## gaseous SiMe(OEt)3, name: triethoxy(methyl)silane
ωB97X-D3(BJ) results
maximum bond angle θ(O-Si-O): 112 °